Relaxed structures from a DFT study of interstitial O near the interface of SiO2 on the polar faces of 4H-SiC

They can include metastable forms and reference structures, such as a clean host or a free molecule. Learned potentials proposed many of the starting structures, and made any amorphous part.

A periodic cell (C182H16O127Si240), relaxed in HSE06:
565
Lattice="10.6704 11.089 0 -11.524 11.089 0 -0.8096 0.6209 25.9901" pbc="T T T"
C 4.113 4.613 0.331
C 0.926 5.272 0.427
C 3.18 7.647 0.52
C 3.631 15.728 0.513
C -7.929 7.636 0.634
C -6.587 12.746 0.644
Si 2.723 5.828 0.654
C -4.942 6.87 0.711
C 6.159 6.869 0.665
C -2.82 9.031 0.711
C 8.276 9.042 0.704
C -3.561 12.143 0.742
C 7.532 12.138 0.748
C 4.51 12.724 0.659
C 0.543 16.394 0.73
C 1.893 2.393 0.761
C -1.085 3.067 0.783
C -1.913 6.069 0.798
C 0.187 8.292 0.795
C -5.791 9.829 0.786
C 5.304 9.815 0.788
C 2.325 10.549 0.754
C -8.779 10.577 0.766
C -0.671 11.203 0.776
C 10.427 11.22 0.774
C 1.462 13.471 0.77
C -1.509 14.145 0.798
C -4.49 14.989 0.783
C 6.603 14.985 0.792
C -2.337 17.163 0.809
C -0.242 19.39 0.81
Si -7.899 14.021 1.214
Si 3.202 13.99 1.242
Si 2.325 16.949 1.177
Si -6.221 8.097 1.338
Si 4.871 8.073 1.307
Si 1.9 8.797 1.327
Si -4.06 10.332 1.276
Si 7.033 10.332 1.28
Si -5.799 16.232 1.255
Si 5.308 16.225 1.302
Si -3.67 18.418 1.34
Si 1.469 19.922 1.349
Si 0.632 3.622 1.351
Si -2.357 4.326 1.396
Si -0.187 6.559 1.367
Si -3.239 7.322 1.356
Si -1.11 9.498 1.384
Si 4.035 11.042 1.368
Si -7.061 11.062 1.361
Si 1.038 11.747 1.383
Si -10.062 11.769 1.391
Si -4.927 13.276 1.36
Si 6.169 13.27 1.367
Si 0.182 14.672 1.393
Si -2.785 15.416 1.397
Si -0.651 17.683 1.44
Si -1.54 20.604 1.379
Si -1.889 12.458 1.506
Si 9.208 12.472 1.5
O 2.429 5.551 2.208
C 2.324 16.939 3.128
C -3.217 7.322 3.236
C -6.218 8.081 3.221
C 4.874 8.068 3.207
C 1.912 8.792 3.231
C -4.06 10.318 3.194
C 7.034 10.319 3.196
C 4.034 11.036 3.247
C -7.06 11.05 3.242
C 6.167 13.247 3.249
C -4.932 13.251 3.245
C -7.908 14.02 3.17
C 3.195 13.991 3.168
C -5.809 16.212 3.178
C 5.301 16.207 3.202
C -3.651 18.414 3.226
C 1.479 19.905 3.236
C 0.635 3.633 3.262
C -2.355 4.366 3.269
C -0.192 6.564 3.259
C -1.092 9.521 3.263
C -10.053 11.771 3.269
C 1.046 11.758 3.262
C -1.92 12.48 3.339
C 9.177 12.489 3.335
C 0.193 14.702 3.269
C -2.788 15.451 3.267
C -0.648 17.668 3.292
C -1.524 20.62 3.261
C 2.75 5.848 3.533
Si -4.502 8.577 3.837
Si 6.59 8.579 3.829
Si -6.219 14.489 3.85
Si 4.882 14.483 3.849
Si 1.915 15.22 3.824
Si -4.09 16.688 3.844
Si 4.022 17.438 3.825
Si 0.21 1.915 3.918
Si -0.64 4.852 3.896
Si -3.657 5.598 3.857
Si 4.495 6.36 3.907
Si -1.503 7.795 3.874
Si -7.489 9.318 3.866
Si 3.607 9.304 3.869
Si 0.626 10.027 3.877
Si -2.368 10.751 3.901
Si 8.727 10.761 3.899
Si -5.351 11.526 3.864
Si 5.743 11.523 3.866
Si -8.334 12.285 3.857
Si 2.76 12.271 3.86
Si -0.214 12.987 3.923
Si -3.226 13.727 3.893
Si 7.873 13.731 3.894
Si -1.079 15.939 3.894
Si 1.071 18.17 3.852
Si -1.944 18.901 3.885
Si 0.193 21.126 3.882
Si 2.333 4.086 3.973
Si 1.462 7.113 3.978
C -3.656 5.599 5.748
C -4.507 8.569 5.735
C 6.585 8.569 5.733
C 4.885 14.474 5.747
C 1.917 15.219 5.734
C -4.087 16.687 5.741
C 4.026 17.437 5.728
C 1.066 18.168 5.746
C 0.196 1.902 5.798
C 2.334 4.087 5.843
C -0.648 4.855 5.782
C 4.465 6.351 5.788
C 1.47 7.098 5.837
C -1.51 7.805 5.765
C -7.489 9.309 5.759
C 3.605 9.303 5.769
C 0.625 10.034 5.776
C -2.372 10.756 5.78
C 8.721 10.759 5.779
C -5.353 11.51 5.755
C 5.741 11.509 5.757
C -8.337 12.264 5.764
C 2.758 12.265 5.761
C -0.225 12.99 5.796
C -3.227 13.724 5.772
C 7.869 13.726 5.774
C -6.216 14.477 5.756
C -1.082 15.943 5.77
C -1.943 18.901 5.767
C 0.193 21.124 5.775
Si 0.626 3.619 6.423
Si -2.369 4.365 6.377
Si 2.756 5.841 6.424
Si -0.231 6.582 6.407
Si -3.232 7.33 6.36
Si -6.212 8.071 6.369
Si 4.888 8.077 6.396
Si -9.19 8.803 6.388
Si 1.905 8.815 6.426
Si -1.085 9.531 6.396
Si -4.081 10.28 6.396
Si 7.013 10.281 6.395
Si -7.058 11.028 6.392
Si 4.036 11.029 6.394
Si -10.043 11.762 6.404
Si 1.056 11.762 6.404
Si -1.944 12.486 6.385
Si 9.149 12.487 6.387
Si -4.939 13.23 6.381
Si 6.158 13.231 6.379
Si -7.904 13.967 6.431
Si 3.186 13.986 6.388
Si 0.214 14.722 6.379
Si -2.797 15.453 6.371
Si -5.789 16.2 6.386
Si 5.302 16.204 6.361
Si 2.336 16.938 6.381
Si -0.644 17.672 6.368
Si -3.663 18.42 6.358
Si -1.515 20.625 6.397
C -3.235 7.336 8.237
C -2.794 15.449 8.249
C 5.298 16.205 8.243
C -0.64 17.675 8.243
C -3.664 18.425 8.235
C 0.633 3.627 8.29
C -2.368 4.36 8.255
C 2.759 5.844 8.312
C -0.221 6.582 8.273
C -6.211 8.067 8.263
C 4.887 8.073 8.284
C -9.19 8.801 8.277
C 1.909 8.809 8.306
C -1.084 9.536 8.282
C -4.082 10.282 8.287
C 7.013 10.283 8.287
C -7.061 11.023 8.289
C 4.035 11.026 8.291
C -10.045 11.763 8.294
C 1.053 11.763 8.294
C -1.946 12.482 8.256
C 9.148 12.482 8.26
C -4.942 13.216 8.264
C 6.153 13.218 8.26
C -7.902 13.968 8.317
C 3.186 13.978 8.285
C 0.218 14.721 8.256
C -5.794 16.201 8.261
C 2.332 16.935 8.278
C -1.514 20.628 8.281
Si -1.941 6.116 8.837
Si -1.483 14.197 8.847
Si -4.53 14.946 8.844
Si 6.563 14.949 8.836
Si -2.362 17.207 8.822
Si -1.065 3.105 8.864
Si 1.048 5.347 8.932
Si -4.934 6.835 8.887
Si -7.908 7.569 8.914
Si 3.19 7.572 8.935
Si 0.197 8.305 8.914
Si -2.8 9.048 8.903
Si -5.788 9.785 8.922
Si 5.309 9.791 8.93
Si -8.765 10.526 8.916
Si 2.333 10.532 8.928
Si -11.762 11.269 8.909
Si -0.663 11.268 8.908
Si -3.647 12.009 8.917
Si 7.447 12.009 8.917
Si 4.456 12.745 8.941
Si -9.615 13.49 8.94
Si 1.483 13.495 8.924
Si -7.487 15.696 8.937
Si 3.606 15.701 8.916
Si 0.626 16.439 8.908
Si -5.359 17.924 8.897
Si -0.229 19.393 8.898
Si -3.228 20.138 8.902
Si -6.635 12.737 8.955
C -1.05 3.092 10.72
C -1.939 6.121 10.681
C -1.471 14.183 10.707
C -4.54 14.935 10.691
C 6.554 14.938 10.686
C -2.362 17.211 10.669
C 1.05 5.343 10.835
C -4.932 6.832 10.783
C -7.904 7.569 10.818
C 3.194 7.571 10.834
C 0.193 8.297 10.8
C -2.801 9.046 10.797
C -5.788 9.784 10.825
C 5.309 9.788 10.832
C -8.769 10.526 10.803
C 2.328 10.529 10.812
C -11.766 11.276 10.8
C -0.668 11.275 10.798
C -3.644 12.012 10.826
C 7.45 12.013 10.826
C -9.616 13.499 10.84
C 1.481 13.501 10.828
C -7.484 15.698 10.837
C 3.611 15.7 10.821
C 0.625 16.433 10.816
C -5.358 17.921 10.791
C -0.233 19.386 10.787
C -3.229 20.135 10.796
C -6.64 12.737 10.878
C 4.453 12.742 10.868
Si -2.369 4.354 11.098
Si -2.79 15.444 11.092
Si -5.327 5.094 11.387
Si -0.261 6.562 11.405
Si -3.218 7.3 11.39
Si -9.201 8.8 11.415
Si 1.896 8.803 11.425
Si -1.085 9.545 11.397
Si -4.077 10.281 11.439
Si 7.02 10.281 11.441
Si -10.053 11.764 11.411
Si 1.044 11.768 11.409
Si -5.75 16.182 11.395
Si 2.337 16.934 11.45
Si -0.685 17.652 11.393
Si -3.641 18.389 11.388
Si -1.511 20.633 11.393
Si -1.513 1.425 11.459
Si 0.6 3.62 11.465
Si 2.764 5.845 11.463
Si -6.197 8.061 11.462
Si 4.902 8.063 11.47
Si -7.075 10.997 11.483
Si 4.022 11.002 11.484
Si -1.936 12.516 11.453
Si -4.916 13.253 11.456
Si 6.178 13.255 11.451
Si -7.922 13.989 11.508
Si 3.173 13.993 11.498
Si 0.176 14.713 11.454
C -2.361 4.337 12.82
C -2.784 15.428 12.814
C -5.281 5.081 13.265
C -0.288 6.531 13.302
C -3.199 7.269 13.283
C -9.22 8.795 13.288
C 1.876 8.797 13.297
C -1.083 9.559 13.265
C -4.078 10.28 13.326
C 7.02 10.28 13.328
C -10.049 11.765 13.266
C 1.048 11.769 13.265
C -5.705 16.17 13.273
C -0.712 17.62 13.292
C -3.622 18.357 13.281
C -1.508 20.646 13.261
C -1.516 1.451 13.433
C 0.561 3.624 13.414
C 2.784 5.86 13.363
C -6.179 8.054 13.402
C 4.92 8.056 13.409
C -7.079 10.978 13.403
C 4.018 10.981 13.404
C -1.942 12.542 13.429
C -4.902 13.267 13.386
C 6.193 13.266 13.382
C 0.136 14.716 13.405
C 2.356 16.948 13.353
C -7.942 14.009 13.466
C 3.154 14.012 13.459
Si -0.906 4.792 13.848
Si -3.462 5.436 13.792
Si -1.504 7.815 13.845
Si -1.33 15.882 13.841
Si -3.884 16.525 13.791
Si -1.928 18.902 13.842
Si -2.744 2.88 13.876
Si -6.544 6.297 13.917
Si 4.555 6.298 13.925
Si 1.419 7.072 13.898
Si -10.481 10.044 13.881
Si 0.616 10.048 13.884
Si -2.37 10.775 13.928
Si 8.729 10.773 13.929
Si -3.167 13.971 13.873
Si 0.993 18.16 13.889
Si 0.223 1.871 13.995
Si 2.245 4.195 14.039
Si -4.435 8.526 13.958
Si 6.665 8.526 13.96
Si -7.544 9.213 14.03
Si 3.554 9.216 14.035
Si -5.356 11.517 13.964
Si 5.741 11.518 13.965
Si -8.364 12.234 13.963
Si 2.733 12.238 13.96
Si -0.203 12.964 13.991
Si -6.175 14.503 13.963
Si 4.92 14.504 13.957
Si 1.818 15.286 14.037
C -2.381 4.406 15.135
C -2.801 15.497 15.13
H 1.259 7.144 15.345
H 0.833 18.23 15.336
O -6.308 6.159 15.545
O -1.561 7.944 15.474
O -10.429 10.208 15.525
O 0.667 10.217 15.527
O -1.982 19.03 15.472
O 4.792 6.161 15.553
O -4.108 8.561 15.588
O 6.994 8.558 15.589
O -7.777 8.934 15.645
O -2.366 10.512 15.558
O 8.736 10.508 15.559
O -5.465 11.527 15.579
O 5.63 11.527 15.58
O -8.574 12.111 15.592
O 2.524 12.12 15.589
O -6.016 14.717 15.594
O 5.082 14.718 15.587
O 0.426 1.652 15.654
O 1.99 4.484 15.651
O 3.323 8.938 15.651
O -0.001 12.749 15.651
O 1.562 15.572 15.653
Si -2.613 9.002 16.123
Si -3.034 20.087 16.123
H -2.399 4.447 16.22
Si -9.998 11.625 16.217
Si 1.101 11.636 16.215
H -2.817 15.537 16.215
Si -6.345 16.001 16.52
Si 4.753 16.002 16.514
H -0.707 1.755 17.081
Si 2.392 5.135 17.085
O 2.434 6.749 17.088
Si -8.025 8.239 17.104
Si 3.071 8.243 17.11
Si -5.303 11.829 17.142
Si 5.784 11.834 17.143
H -1.128 12.851 17.083
Si 1.967 16.22 17.089
O 2.008 17.834 17.083
O -4.074 12.855 17.318
O 7.014 12.861 17.317
O -7.654 15.662 17.403
O 3.447 15.658 17.399
O -4.834 5.274 17.65
O -2.349 8.939 17.689
O -6.635 12.536 17.747
O 4.452 12.547 17.742
O -5.263 16.359 17.657
O -2.775 20.027 17.69
O -6.565 8.177 17.779
O 4.527 8.182 17.793
O -9.879 11.482 17.817
O 1.224 11.495 17.814
O -1.091 1.538 17.94
O -5.025 10.395 17.853
O 6.058 10.403 17.861
O -1.507 12.632 17.943
O -9.017 9.089 18.059
O 2.077 9.096 18.059
O 1.486 4.575 18.3
O 1.075 15.675 18.323
Si -2.919 13.238 18.379
Si 8.171 13.24 18.376
O -2.391 3.772 18.501
O -2.817 14.859 18.505
Si -5.524 9.059 18.625
Si 5.569 9.066 18.637
O -2.151 6.473 18.711
O -2.593 17.556 18.697
Si -2.712 7.98 18.931
Si -9.625 10.308 18.933
Si 1.474 10.32 18.93
Si -3.142 19.065 18.929
O -4.323 8.062 19.037
O -4.751 19.16 19.041
Si -6.981 13.294 19.139
Si 4.117 13.303 19.139
Si -5.227 5.033 19.244
O -8.543 13.682 19.25
O 2.558 13.694 19.273
Si -5.658 16.116 19.251
O -6.057 14.564 19.415
O 5.047 14.57 19.409
Si -2.409 5.063 19.48
Si -2.84 16.153 19.479
Si 1.871 3.694 19.617
O 0.062 10.019 19.642
Si 1.453 14.798 19.646
O -0.365 21.095 19.648
H -6.274 5.932 19.719
H -6.704 17.016 19.726
O -3.352 12.54 19.772
O 7.736 12.542 19.77
O -6.247 9.548 19.966
O 4.853 9.553 19.985
O -3.883 5.222 20.127
O -4.313 16.304 20.131
O 0.52 2.984 20.156
O -8.596 10.644 20.159
O 2.504 10.657 20.155
O 0.098 14.094 20.183
O -2.053 8.591 20.258
O -6.584 12.244 20.291
O 4.524 12.25 20.283
O -2.472 19.656 20.259
O -1.318 4.828 20.641
O -1.745 15.937 20.639
Si -7.046 10.75 20.661
Si 4.052 10.763 20.665
O 2.419 4.652 20.831
Si -1.007 9.687 20.804
Si -1.438 20.762 20.807
O 2.004 15.742 20.872
Si -0.513 3.568 21.269
O -1.847 10.974 21.305
O 9.228 10.953 21.294
Si -2.851 12.246 21.272
Si 8.238 12.236 21.267
Si -0.946 14.684 21.285
O -1.549 2.432 21.721
O -1.987 13.545 21.727
O 1.011 6.659 21.764
O 0.633 17.783 21.764
Si 1.65 5.217 22.145
O -0.227 9.011 22.053
O -0.665 20.099 22.067
O -6.564 10.643 22.204
O 4.52 10.674 22.214
O -4.175 12.01 22.194
O 6.916 12.021 22.197
Si 1.226 16.329 22.174
O 0.422 4.177 22.463
O -0.018 15.303 22.481
Si 0.153 7.615 22.745
Si -0.225 18.723 22.763
Si -5.464 11.491 23.053
Si 5.618 11.531 23.058
O -1.229 6.833 23.151
O -1.544 17.88 23.221
O 2.587 5.457 23.442
O 2.102 16.571 23.513
O 4.78 12.66 23.823
O -6.306 12.581 23.855
O 1.143 7.895 24.02
O 0.727 19.015 24.045
O -2.459 4.456 24.066
O -7.281 14.755 24.122
O -2.691 15.554 24.123
O 3.948 8.203 24.21
O 2.359 10.155 24.248
O -6.385 17.112 24.218
O -1.368 2.068 24.333
O -6.036 6.013 24.32
O -7.162 8.214 24.287
O -4.424 8.245 24.294
O -8.734 10.138 24.344
O -4.906 10.637 24.29
O 6.161 10.673 24.302
O -11.1 11.304 24.342
O -0.003 11.274 24.342
O -1.784 13.119 24.333
O 3.716 14.801 24.25
O -4.828 19.367 24.274
Si -1.67 5.869 24.371
O -2.369 10.365 24.36
O -8.893 12.705 24.383
O 2.195 12.702 24.39
O -2.812 21.504 24.352
Si -7.737 16.223 24.49
Si -1.93 16.968 24.489
Si 3.25 16.269 24.618
Si 2.452 8.611 24.679
Si -7.42 13.294 24.742
Si -5.786 7.529 24.835
Si 5.332 7.536 24.777
Si -8.66 8.584 24.775
Si -3.768 9.662 24.848
Si 7.321 9.703 24.84
Si 3.659 13.303 24.763
Si 1.499 11.341 24.898
Si -9.601 11.354 24.914
Si -1.468 11.633 24.905
Si 9.628 11.671 24.901
Si -2.353 3.144 25.053
O -0.274 5.504 25.105
Si -2.732 14.216 25.066
O -2.592 6.777 25.348
O -0.524 16.76 25.31
O -4.088 13.247 25.357
O 6.99 13.235 25.361
O -2.97 17.855 25.367
H 0.998 3.015 25.657
H -0.641 8.893 25.69
H -6.627 10.459 25.684
H 4.469 10.458 25.685
H 0.572 14.104 25.666
H -5.258 15.584 25.679
H 5.821 15.591 25.688
H -1.071 19.966 25.706
